According to PET-OMat-S (machine-learned potential), rhombohedral Fe₆IrSi (R3̄m) (in the Fe₆IrGa lattice) has a stiffness matrix element C44 of 48.03 GPa, a Poisson's ratio νH in the Hill approximation of 0.319, a polycrystalline P-wave velocity of 4.973 km s⁻¹, a polycrystalline transverse sound velocity of 2.566 km s⁻¹ and a θD from elastic constants of 369.8 K.
At the rev-vdW-DF2 level, monoclinic VSnSe₄ (C2/m) shows a formation enthalpy of -0.45 eV per atom.
According to r²SCAN, tetragonal FeCoPd₆ (P4/mmm) has a bulk modulus of 182 GPa.
According to r²SCAN, rhombohedral CsRuO₃ (R3̄m) has a cell volume per atom of 17.1 Å3/atom.
According to PET-OMat-S (machine-learned potential), orthorhombic Ti₃TaMn₄ (Fmmm) has a polycrystalline transverse sound velocity of 2.809 km s⁻¹ and a θD from elastic constants of 393.8 K.
At the WC level, tetragonal La₂Mn₃ZnSn₄ (P4̄m2) (remark: not the ground state) shows a net spin moment of 1.04 μ_B/atom.
According to B1WC, tetragonal XeF₂ (I4/mmm) (pressure: 8 GPa) has a theoretical electronic band gap of 3.54 eV.
According to rVV10, monoclinic MoBr₄ (C2/m) (-0.8% axial strain in the [001] direction) has a max. atomic spin moment ms of 0.754 μB, an E_strained − E_unstrained of 0.137 meV per atom and a σ_uniaxial (tensile > 0) of -0.132 GPa.